DFT results

compound	system	theory	remark	harmonic frequency ω [cm⁻¹]
α-cristobalite SiO2(101) surface with 4.9 single silanol groups per nm²	band of the rock of CH3 bonded to C (mixed with the Si-O stretch of O bonded to Mo and Si; Mo-O stretch of O bonded to Mo and Si; the lower in wavenumber of 2 such; one mode per cell) at the reacting site after the step O-MoCl4* + AlEt3 → O-MoEtCl3* + AlEt2Cl (earlier: MoCl5 binds at O-H and loses Cl as HCl), 1.6 nm² per periodic cell	r2SCAN+rVV10	such values missed their lab check in r2SCAN+rVV10; the product may have lower forms	921